crystal & symmetry & system & theory & result \\
\hline
gadolinium tritelluride & - & nanosheet & HISS & density of states within about 0.4 eV of the Fermi level 0.158 states/eV per atom; largest spin moment on one atom 7.088 μB \\
Co3PdNi4 & R3m & - & LDA & density of states within about 0.4 eV of the Fermi level 1.381 states/eV per atom; spin polarisation near the Fermi level -56.87 %; largest spin moment on one atom 1.716 μB \\
Ta2W2Ru & I4/mmm & - & vdW-DF3-opt2 & density of states within about 0.4 eV of the Fermi level 0.740 states/eV per atom \\
hexagonal Mo$_2$Rh$_3$Co$_3$ & P$\bar{6}$m2 & neutral molybdenum vacancy (site 2 of 2), 24-atom supercell & r2SCAN+rVV10 & density of states within about 0.4 eV of the Fermi level 0.747 states/eV per atom; spin polarisation near the Fermi level -23.73 %; net spin moment of the cell 12.53 μB; largest spin moment on one atom 1.735 μB \\
trigonal YPdTl & P31m & - & HSEsol & density of states within about 0.4 eV of the Fermi level 0.505 states/eV per atom \\
monoclinic Rh$_2$Pt$_4$In$_7$Sn & Pm & - & r²SCAN & density of states within about 0.4 eV of the Fermi level 0.465 states/eV per atom; energy of mixing from RhPt2Sn4 and RhPt2In4 in the R-3m structure 6.308 meV/atom \\
monoclinic AuCuSi$_2$ & P2/m & neutral gold on the silicon site, 32-atom supercell & vdW-DF2 & density of states within about 0.4 eV of the Fermi level 0.225 states/eV per atom \\
NbPt5Pd2 & I4/mmm & neutral Nb-on-Pd antisite, 32-atom cell & OFR2 & density of states within about 0.4 eV of the Fermi level 0.778 states/eV per atom \\
triclinic Ir$_2$RhS$_8$ & P$\bar{1}$ & - & LDA & density of states within about 0.4 eV of the Fermi level 0.348 states/eV per atom \\
monoclinic Hf$_3$Ta$_4$NbC$_8$ & P2/m & neutral tantalum vacancy (site 1 of 3), 32-atom supercell & rev-vdW-DF2 & density of states within about 0.4 eV of the Fermi level 0.237 states/eV per atom \\
NbV2 & P63/mmc & - & GGA-PBEsol & density of states within about 0.4 eV of the Fermi level 1.018 states/eV per atom \\
MgCu4Sn-type MgYNi$_4$ & - & neutral magnesium vacancy, 24-atom supercell & mBEEF & density of states within about 0.4 eV of the Fermi level 0.806 states/eV per atom \\
orthorhombic LaCo$_2$Zn$_5$ & Immm & neutral zinc self-interstitial, 32-atom supercell & HSE06 & density of states within about 0.4 eV of the Fermi level 0.441 states/eV per atom \\
tetragonal HfIrRh$_2$ & P4/mmm & neutral hafnium vacancy, 32-atom supercell & HSE06 & density of states within about 0.4 eV of the Fermi level 0.638 states/eV per atom \\
hexagonal Hf$_3$ZrNb$_2$N$_6$ & P$\bar{6}$m2 & neutral niobium on the hafnium site (site 2 of 2), 48-atom supercell & GGA-PBEsol & density of states within about 0.4 eV of the Fermi level 0.359 states/eV per atom \\
WSe6ICl6 & P-1 & S substituting for Se (site 3 of 3), 1 in 12 & LDA & density of states within about 0.4 eV of the Fermi level 0.555 states/eV per atom \\